Compound; Space group; System; Method; Remark; Result
aluminum; Fm-3m; Al-site Zr impurity at the edge dislocation (b = 1/2⟨110⟩), 1/2⟨110⟩(111) slip system, dislocation line along ⟨112⟩, one defect every 9.8 Å along the dislocation; GGA-PBEsol; -; "Zr nearest-neighbour distance in bulk 2.87 Å; Löwdin partial charge of Zr in bulk material 0.08 e"
silver; Fm-3m; Ag-site Zr impurity at the edge dislocation (b = 1/2⟨110⟩), 1/2⟨110⟩(111) slip system, dislocation line along ⟨112⟩, one defect every 9.9 Å along the dislocation; GGA-PBEsol; -; "Zr nearest-neighbour distance at the dislocation core 2.83 Å; net charge of Zr at the dislocation core from Löwdin population analysis -0.17 e; distance r from the core center, most stable site 6.3 Å; excess Voronoi cell volume at its preferred segregation site in the solute-free core 5.7 %"
an extra Zr atom in hydrogenated amorphous silicon nitride (SiN:H) with 20% H; -; charge +4, mean over cells' lowest sites; r²SCAN; "this method missed its lab check; the glass is a bond-switching model"; nearest-neighbour distance from Zr 2.06 Å